{"formula": "Ca6Al2O", "sg": "C2/m", "case": "N substituting for O, 1 in 4", "xc": "r2SCAN+D3(BJ)", "density of states within about 0.4 eV of the Fermi level [states/eV per atom]": 0.735}